Calculated properties

| crystal | case | method | remark | trap energy ET − EV for the +1/0 transition, with EV of 4H-SiC [eV] |
|---|---|---|---|---|
| a C dangling bond (backed by three Si, a C adatom over a second-layer C) with added SH near the interface of SiO2 on the polar faces of 4H-SiC | 0.4 Å into the amorphous SiO2 from interface 1, the Si face, (0001), of 4H-SiC against SiO2 | HSE06 | one site in one model; a lower structure may be missing; the passivant also bonds to other atoms; the defect moves or rebonds away from this site; a nearby site is lower; a lower state of another sort isn't counted; its depth differs with its charge; this method missed its lab check | 2.03 |